Computed values

With r²SCAN, we obtain for the B-doped (10-13)[1-210] symmetric tilt GB in hcp Ru (energetically preferred interstitial position, 0.67 nm² of boundary area per solute atom) (remark: this method missed its lab check) a segregation energy from an interstitial site in bulk Ru (negative if bound) of -1.98 eV.